PtZn2 [Fm-3m]
functional: GGA-PBE
bulk modulus B0: 104 GPa

ordered CsSnBr0.5Cl2.5 [I4/mmm]
functional: SevenNet-0 (machine-learned potential)
bulk modulus B0: 21 GPa

Pt2Hg3Sn [R3m]
functional: PET-MAD-S 1.6 (machine-learned potential)
bulk modulus B0: 91 GPa

cubic Ca2Sn
functional: DFT-LDA
bulk modulus B0: 35 GPa

Li16Ta2P8O [R-3]
functional: MACE-MPA-0 (machine-learned potential)
bulk modulus B0: 48 GPa

InB5As2Sb4 [P3m1]
functional: PET-MAD-S 1.6 (machine-learned potential)
bulk modulus B0: 93 GPa

ordered Ge0.5Si0.5C [R3m]
functional: GGA-PBE
bulk modulus B0: 191 GPa

GaAlNSb [Pmm2]
functional: MACE-MPA-0 (machine-learned potential)
remark: doubtful: it relaxed to a cell whose proportions differ from the given one's by over 8%
bulk modulus B0: 79 GPa